Computed values

When a neutral Si vacancy (site 3 of 3) in ordered Ge0.375Si0.625 (space group #35) (germanium-rich, 32 atoms/cell) is calculated with PBEsol, the defect formation energy is 3.01 eV.